Computed values

## P-doped silica glass (PSG, atomic P/Si = 1/8, Si32P4O74 supercell), one N2 molecule, one amorphous cell, at its Si11P1O12 ring bottleneck, nearest atom 2.09 Å from the center in the gas-free matrix, minimum penetrant–matrix distance N–O 2.52 Å
rev-vdW-DF2 on r2SCAN+rVV10 geometries results
remark: not checked against measurements; the glass is a bond-switching model
gas permeation barrier, taken as the maximum insertion energy along the easiest path through the glass with respect to the free gas: 0.96 eV
diffusion activation energy ED (maximum along the most favourable pathway through the glass, measured from the most stable site): 1.23 eV

## bare Ru(0001) slab, tricarbonyl(trimethylenemethane)ruthenium adsorbed on a full inhibitor layer of trimethoxy(propyl)silane (bound by Si(nPr)(OMe)3 → SiC6H15O3* + ½ H2; 1.9 per nm²), less one molecule per cell,, simulation cell cross-section 1.57 nm²
transition-state theory on optB88-vdW//r2SCAN+rVV10 results
remark: not checked against measurements; with estimated vibrations
Arrhenius activation energy of molecular desorption at 250 °C: 0.94 eV
log10 of the rate constant for non-dissociative desorption in s⁻¹ at 150 °C: 7.0
log10 of the rate constant for non-dissociative desorption in s⁻¹ at 250 °C: 9.2
log10 of the rate constant for non-dissociative desorption in s⁻¹ at 350 °C: 10.6

## gaseous VMe4⁺, cation of: tetramethylvanadium
ωB97M-V//ωB97X-D3(BJ) results
spin multiplicity of the ground state: 1

## m-HfO2(-111)-supported Pd_6 cluster (bare support), putative global minimum, unreacted with the surface
r2SCAN+rVV10 results
remark: this method missed its lab check; rests on an intact structure that is metastable against reacting with the surface
energy gain per atom on clustering of isolated adatoms (positive if clustering is favourable): 0.73 eV
energy required to detach a single atom from the cluster onto the bare surface as an isolated adatom: 0.73 eV
per-atom atomization energy of the supported cluster, to free atoms and the bare surface: 3.10 eV
binding energy relative to separate adsorbed clusters of 4 and 2 atoms (positive if bound): 1.50 eV
binding energy relative to separate adsorbed clusters of 3 and 3 atoms (positive if bound): 1.93 eV

## AlCl3 adsorbed on α-quartz SiO2(0001) with 9.7 F per nm², coverage 0.70 per nm², intact
HSE06-D3//r2SCAN+rVV10 results
remark: not checked against measurements
adsorption energy referenced to half a gas-phase Al2Cl6 molecule: 0.03 eV

## Cl_i in a-In-Ga-O (In:Ga = 1:2), at a site where it relaxes in charge state -1 to a chloride ion with Cl–In bond lengths of 2.53, 2.53 and 2.71 Å, Fermi level at the CBM, relative to ½Cl2
HISS results
remark: a learned potential made the glass; not checked against measurements; one site in one model; includes a lasting rearrangement of the glass
E^f (q = -1): -0.90 eV

## a-InGaZnO4 (cooling rate 270 K/ps), O atom (bonded to 3 In and 1 Ga; 3.07 Å from the defect) at interstitial H (charge +1; as a hydroxyl; nearest metals Zn at 2.4 Å, In at 2.6 Å, Ga at 2.6 Å, In at 2.8 Å and In at 2.9 Å)
HSE06 on r2SCAN geometries results
remark: such values missed their lab check; a learned potential made the glass
nuclear quadrupole coupling constant C_Q of ¹⁷O: 3.15 MHz

## amorphous 2:1:2 indium-gallium-zinc oxide, O atom (bonded to 2 In and 2 Zn; 3.20 Å from the defect) at an O vacancy holding two H (charge 0; as two H on metals; the missing O was bonded to 2 In and 2 Zn; nearest metals In at 2.2 Å, In at 2.2 Å, Zn at 2.6 Å, Zn at 3.1 Å and In at 3.7 Å)
LAK on r2SCAN geometries results
remark: such values missed their lab check; a learned potential made the glass
nuclear quadrupole coupling constant C_Q of ¹⁷O: 2.03 MHz

## O vacancy with added NH near the interface of amorphous Al2O3 on amorphous InGa3Zn2O8, 0.3 Å from interface 1 on the amorphous InGa3Zn2O8 side
HISS results
remark: one site in one model; the passivant doesn't stay bonded at the defect; not checked against measurements
dissociation energy into the defect plus a free NH radical (positive if bound), charge +1 conserved: 3.35 eV

## the gas-phase reaction Sn(dmamp)2 → Sn(dmamp) + dmamp, dmamp: 1-dimethylamino-2-methyl-2-propoxo
a collision-limit estimate on r2SCAN-D4//PBE0-D3(BJ) results
remark: not checked against measurements
log10 of the upper-bound first-order rate constant (s⁻¹) in the high-pressure limit at 200 °C: -16.9
log10 of the upper-bound first-order rate constant (s⁻¹) in the high-pressure limit at 300 °C: -10.2
log10 of the upper-bound first-order rate constant (s⁻¹) in the high-pressure limit at 400 °C: -5.4

## gas-phase ion-pair formation e⁻ + SiEt(OMe)3 → SiEt(OMe)2⁺ + OCH3⁻ + e⁻
B2GP-PLYP-D3(BJ)//ωB97X-D3(BJ) results
remark: not checked against measurements
thermochemical reaction threshold ΔE(0 K): 9.51 eV

## Mo6SbS8 (R-3), r2SCAN-relaxed structure
PBEsol + Boltzmann transport with a constant relaxation time results
remark: the same calculation in r2SCAN missed its lab check on Hall coefficients for a constant mean free path; a component's sign depends on the scattering that is assumed; so anisotropic that a polycrystal's value can lie far from the mean
ordinary Hall coefficient R0 at 295 K in a weak field parallel to a (negative for electron-like carriers): -1.18 ×10⁻¹⁰ m³/C
initial slope dρ_H/dB of the ordinary Hall resistivity at 295 K for B ∥ c (negative if electron-like): -0.960 ×10⁻¹⁰ m³/C
direction-averaged initial slope dρ_H/dB of the ordinary Hall resistivity at 295 K (negative if electron-like): -1.10 ×10⁻¹⁰ m³/C

## gas-phase dissociative ionization e⁻ + GeH2Me → GeHMe + H⁺ + 2 e⁻
ωB97M-V//ωB97X-D3(BJ) results
remark: not checked against measurements
thermochemical reaction threshold ΔE(0 K): 15.76 eV

## step in which adsorbed CCHCHCO and adsorbed O react to give adsorbed CCCHCO and adsorbed OH on W(110)
harmonic transition-state theory on optB88-vdW//rev-vdW-DF2 results
remark: the same calculation in rev-vdW-DF2 missed its lab check on barriers; the barrier may be too low, as DFT didn't follow the whole path
log10 of the forward rate constant in s⁻¹ at 200 °C, per site at unit coverages: -9.3
log10 of the forward rate constant in s⁻¹ at 300 °C, per site at unit coverages: -5.3
log10 of the forward rate constant in s⁻¹ at 400 °C, per site at unit coverages: -2.5
log10 of the reverse rate coefficient in s⁻¹ per surface site at 300 °C, for unit coverages of the reacting species: 6.1

## 2L MoS2 (3R, AbA/BcB), stacking listed bottom to top, anions in uppercase
optB86b-vdW results
remark: not checked against measurements
potential step (top vacuum minus bottom vacuum): -59.2 mV
interlayer shear phonon frequency with the layers treated as rigid: 22.0 cm^-1
rigid-layer compressional mode frequency: 36.3 cm^-1
EVB(K) − E_(VB−1)(K): 64 meV
avg. ESP at upper-layer atoms minus avg. ESP at lower-layer atoms: -57.2 mV

## the reaction SiOCH3* → CH3O* + Si* on Si-terminated TaSi2(10-12)
r2SCAN+rVV10//rev-vdW-DF2 results
remark: the same calculation in rev-vdW-DF2 missed its lab check
transition-state energy relative to the adsorbed reactant: 0.89 eV